DFT results

We ran HSE06 on r2SCAN+rVV10 geometries on (Ge, Sn)-codoped t-ZrO₂ (P42/nmc) with dopants on 3.12% and 3.12% of cation sites, respectively (fully relaxed, single Zr₃₀GeSnO₆₄ SQS) (remark: the same calculation in r2SCAN+rVV10 missed its lab check) and found that its relative energy (polar Pca2_1 phase = 0) is 2.7 meV per formula unit.
When HfO₂ in the monoclinic P21/c phase with cation-site fractions of 12.5% Gd and 6.25% Si and a compensating O-site vacancy fraction of 3.12% (fully relaxed, single Hf₂₆Gd₄Si₂O₆₂ SQS) is calculated with r2SCAN+rVV10 (remark: not checked against measurements; the polar phase is strongly distorted), the relative energy (polar Pca2_1 phase = 0) is 0.6 meV per formula unit.
We ran LDA on aluminum and vanadium co-doped ZrO₂, monoclinic P21/c polymorph, 3.12% and 3.12% of cation sites respectively (fully relaxed, single Zr₃₀AlVO₆₄ SQS) (remark: not checked against measurements) and found that its relative energy (polar Pca2_1 phase = 0) is -39.8 meV per formula unit.
We ran r2SCAN on strontium and niobium co-doped ZrO₂, monoclinic P21/c polymorph, 3.12% and 6.25% of cation sites respectively (fully relaxed, single Zr₂₉Nb₂SrO₆₄ SQS) (remark: not checked against measurements) and found that its relative energy (polar Pca2_1 phase = 0) is -43.3 meV per formula unit.
When Ca,Ta co-doped antipolar orthorhombic Pbca HfO₂ with 3.12% Ca and 6.25% Ta on the cation sites (fully relaxed, single Hf₂₉Ta₂CaO₆₄ SQS) is calculated with LDA (remark: not checked against measurements), the relative energy (polar Pca2_1 phase = 0) is -18.7 meV per formula unit.
We ran r2SCAN+rVV10 on antipolar orthorhombic (Pbca) ZrO₂ doped with 18.8 cat.% Tb, charge-compensated by oxygen vacancies on 4.69% of the O sites (fully relaxed, single Zr₂₆Tb₆O₆₁ SQS) (remark: not checked against measurements; the polar phase is strongly distorted; a more distorted form of the stress-free polar phase is lower; the antipolar phase is strongly distorted; a more distorted form of the stress-free antipolar phase is lower) and found that its relative energy (polar Pca2_1 phase = 0) is -13.1 meV per formula unit.
When antipolar orthorhombic (Pbca) Hf₀.₅Zr₀.₅O₂ with Si on 6.25% of cation sites and uncompensated O vacancies on 1.56% of O sites (fully relaxed, single Hf₁₅Zr₁₅Si₂O₆₃ SQS) is calculated with HSE06 on r2SCAN+rVV10 geometries (remark: not checked against measurements), the relative energy (polar Pca2_1 phase = 0) is 35.7 meV per formula unit.
We ran HSE06 on r2SCAN+rVV10 geometries on the antipolar Pbca phase of ZrO₂ with 6.25% cation-site Nb and 3.12% anion-site N substitution (fully relaxed, single Zr₃₀Nb₂O₆₂N₂ SQS) (remark: not checked against measurements) and found that its relative energy (polar Pca2_1 phase = 0) is -2.8 meV per formula unit.